{"compound": "fluorine atom replacing tellurium in a free-standing 2H-MoTe₂ monolayer", "method": "HSE06", "remark": "not checked against measurements", "formation energy when neutral (from F2 gas and solid Te) [eV]": -0.90}
{"compound": "substitutional O at the S site in a freestanding 2H-MoS₂ monolayer under a compressive biaxial strain of 2%", "method": "rev-vdW-DF2", "remark": "not checked against measurements", "formation energy when neutral (from O2 gas and α-S) [eV]": -1.61}
{"compound": "adjacent W and S vacancies in a freestanding 2H-WS₂ monolayer", "method": "r2SCAN+rVV10", "remark": "not checked against measurements", "formation energy when neutral (from bcc W and α-S) [eV]": 7.84, "formation energy when neutral (W-rich) [eV]": 6.57, "formation energy when neutral (S-rich) [eV]": 5.29}
{"compound": "free-standing 2H-phase WSe₂ monolayer with one Se atom replaced by OH", "method": "rev-vdW-DF2", "remark": "a lower bound, as the guest's own compounds aren't counted; not checked against measurements", "formation energy when neutral (W-rich, with O from O2 gas and H from H2 gas) [eV]": -1.12, "formation energy when neutral (Se-rich, with O from O2 gas and H from H2 gas) [eV]": -0.38}